Q: What does PBE give for a sheet of B<sub>6</sub>P<sub>5</sub>N?
A: The mean in-plane Young's modulus of the sheet is 145.7 N/m.

Task: estimate the SevenNet-0 (machine-learned potential) result for a sheet of Al<sub>5</sub>InTeSe<sub>3</sub>S<sub>2</sub>.
Answer: mean in-plane Young's modulus of the sheet 51.40 N/m

Q: What does PBEsol give for a sheet of Al<sub>2</sub>BN<sub>3</sub>?
A: The mean in-plane Young's modulus of the sheet is 147.9 N/m.

Task: estimate the r²SCAN result for a sheet of PbICl.
Answer: mean in-plane Young's modulus of the sheet 13.80 N/m

Q: What does r²SCAN give for a sheet of NbSn<sub>3</sub>S<sub>8</sub>?
A: The mean in-plane Young's modulus of the sheet is 66.49 N/m.

Task: estimate the PBE result for a sheet of FeCl3 (remark: not the ground state).
Answer: mean in-plane Young's modulus of the sheet 22.17 N/m and largest spin moment on one atom 3.863 μB

Task: estimate the PBE result for a sheet of Hf<sub>3</sub>SnSe<sub>2</sub>S<sub>6</sub> (remark: doubtful: the smearing may have much effect on the result).
Answer: mean in-plane Young's modulus of the sheet 59.10 N/m

Task: estimate the PET-OMAD-S (machine-learned potential) result for a sheet of Al<sub>3</sub>BN<sub>4</sub>.
Answer: mean in-plane Young's modulus of the sheet 130.6 N/m

Q: What does r2SCAN+rVV10 give for a sheet of HfTeSe (remark: doubtful: differences from other cells or methods may come from unequal k-meshes, smearings or other settings)?
A: The mean in-plane Young's modulus of the sheet is 62.10 N/m.

Q: What does PBEsol give for a sheet of BN?
A: The mean in-plane Young's modulus of the sheet is 273.5 N/m.

Task: estimate the PET-OMAD-S (machine-learned potential) result for a sheet of AlN.
Answer: mean in-plane Young's modulus of the sheet 104.9 N/m

Task: estimate the PBEsol result for a sheet of H<sub>2</sub>MgO<sub>2</sub>.
Answer: mean in-plane Young's modulus of the sheet 66.42 N/m

Q: What does r²SCAN give for a sheet of W<sub>3</sub>Te<sub>2</sub>Se<sub>4</sub>?
A: The mean in-plane Young's modulus of the sheet is 110.8 N/m.

Q: What does PET-OMat-S (machine-learned potential) give for a sheet of Mo2SeSTe2?
A: The mean in-plane Young's modulus of the sheet is 85.54 N/m.

Task: estimate the PBEsol result for a sheet of PbCl<sub>2</sub>.
Answer: mean in-plane Young's modulus of the sheet 15.81 N/m

Task: estimate the PET-OMat-S (machine-learned potential) result for a sheet of ZrTaSe4.
Answer: mean in-plane Young's modulus of the sheet 73.27 N/m